Computed values

SCAN+rVV10 run on Ti2ZrSiGe5 in C2, monoclinic finished: D(E) averaged from about 0.2 eV below to about 0.2 eV above E_F = 0.421 states/eV per atom
r2SCAN run on Sc4SnAsTe2 in P2/m, monoclinic finished: D(E) averaged from about 0.2 eV below to about 0.2 eV above E_F = 0.352 states/eV per atom, VRH shear modulus G = 43.87 GPa, Hill Young's modulus E_H = 108.9 GPa, Poisson's ratio (Hill) = 0.241, polycrystalline P-wave velocity = 4.896 km s⁻¹, polycrystalline transverse sound velocity = 2.861 km s⁻¹